DFT results

When the ligand transfer Cl* + Zn(C2H5)2 → C2H5* + ZnCl(C2H5), which hands C2H5 to a top Hf atom (originally bonded to 4 O and 3 Cl) on surface-chlorinated monoclinic HfO2(-111) (Cl coverage: 9.2 atoms/nm²) (surface area of 1.31 nm² per cell) is calculated with r²SCAN+rVV10 (remark: a far lower form of the product probably exists; includes the strain of a crowded layer; the product has a lower form), the ΔE_ZPE for the reaction, from isolated reactants to isolated products is -0.01 eV.
When Si2H6* → 2 SiH3* at the Si-terminated NiSi2(111) surface covered beforehand by 7.8 CO per square nanometre (in-plane cell area 1.15 nm²) is calculated with harmonic transition-state theory on rev-vdW-DF2 (remark: this method missed its lab check on clean surfaces' barriers; the layer has a lower arrangement that the search missed; counts from the reactant's rearranged layer; the top may be too high, as its layer is in a higher form than the reactant's; the layer is metastable), the log10 of the reactive sticking probability at 300 °C, assuming no blocking by the layer is -12.0.